First-principles data

| Crystal | Space group | System | Functional | Cleaving energy [J m-2] |
|---|---|---|---|---|
| alpha-SnSe | Pnma | sheet, 3 layers | rev-vdW-DF2 | 0.5 |
| BrF6HgP | P1 | 2D form, 2 layers | HSE06+D3 | 0.5 |